Simulation summary

formula  space group  case  theory  remark  largest atomic spin magnetic moment [Bohr magnetons]
NdTlSe2  R-3m, No. 166  -  HSE  not the ground state  2.863
BaVSnF6  P1, No. 1  -  GGA-PBEsol  -  2.225
FeCo8Ni3 (10-10)  P-31m, No. 162  11.1-Å-thick slab  HSE  -  3.259
MgMnC2O6  R-3, No. 148  -  GGA-PBEsol  -  4.345